PET-MAD-S 1.6 (machine-learned potential) gives Pd7Zn in Fm-3m a VRH shear modulus G of 47.13 GPa, an E_VRH of 129.3 GPa, a second-order elastic constant C11 of 202.6 GPa, a second-order elastic constant C12 of 151.8 GPa, a second-order elastic constant C44 of 71.15 GPa and a Hill-averaged Poisson ratio of 0.372.

r2SCANh predicts that FrOsF6 in R-3m (+2% biaxial strain in the (10-10) plane, other dimensions held) has a magnetic moment per atom of 0.38 μ_B/atom.

rVV10 gives MnSiO3 in Pmma (on the lattice of CuSiO3) a magnetic moment per atom of 1.00 μ_B/atom.

MS2 predicts that BaSr3AsSe2I in Pm (remark: doubtful: it includes the strain energy of another functional's geometry) has a ΔHf of -1.83 eV atom⁻¹.

HSE06 gives Mg2HgZn5Se8 in P3m1 (+3% uniaxial strain along [11-20]) a lattice parameter a of 4.103 angstrom, a cell length c of 26.86 angstrom, a mass density of 5.019 g/cm³, a mean nearest-neighbour distance of 2.500 angstrom, a minimum distance from Hg to its nearest neighbors of 2.630 angstrom and a longest Hg–X distance (X = first-shell neighbor) of 2.642 angstrom.

HSE06 predicts that ThTeF2 in Pmmn (-1.6% uniaxial strain along [001]) has an average volume per atom of 19.2 A^3/atom.

HSE06+D3(BJ) predicts that CuCl3 in C2/m (remark: not the ground state) has a largest local magnetic moment (spin contribution) of 0.826 μ_B.

PET-MAD-S 1.6+D3(BJ) (machine-learned potential) predicts that ZrTeS4 in P2/m has a B0 of 32 GPa.